r²SCAN run on Tb3In5S12 in P2_1/m finished: incompressibility K = 63.2 GPa
r²SCAN run on Zr2MnB2 in P4/mbm finished: incompressibility K = 90.3 GPa
r2SCAN+rVV10 run on Ba4IrPd in C2/c finished: incompressibility K = 5.4 GPa
r²SCAN run on ordered Hf0.5Zr0.5O2 in P-1 finished: incompressibility K = 185 GPa
r²SCAN run on Lu2Te4O11 in C2/c finished: incompressibility K = 59.2 GPa
r²SCAN run on Ag2S in Cmcm finished: incompressibility K = 24.5 GPa
r2SCAN+rVV10 run on Sr2GeS4 in P2_1/m finished: incompressibility K = 40.2 GPa
r2SCAN+rVV10 run on C6H16I4N2Pb in P2_1/c finished: incompressibility K = 12.6 GPa